Calculated properties

3C-SiC, Pt replacing C, charge q = 0, n_def = 1×10²⁰ cm⁻³
functional: r2SCAN + T-matrix and Boltzmann transport
remark: this method missed its lab check
mean phonon-defect scattering rate from the mass change alone (2 THz): 4.7 ns⁻¹
mean phonon-defect scattering rate from the mass change alone (3 THz): 65 ns⁻¹
mean phonon-defect scattering rate from the mass change alone (4 THz): 860 ns⁻¹
mean phonon-defect scattering rate from the mass change alone (6 THz): 130 ns⁻¹
mean phonon-defect scattering rate from the mass change alone (8 THz): 65 ns⁻¹
mean phonon-defect scattering rate from the mass change alone (12 THz): 79 ns⁻¹